DFT results

| crystal | symmetry | functional | bulk modulus B_0 [GPa] |
|---|---|---|---|
| ordered InSe0.5S0.5 | P63mc, #186 | PBE+D3(BJ) | 30 |
| Ta2V3CN4 | Amm2, #38 | PET-OMat-S (machine-learned potential) | 331 |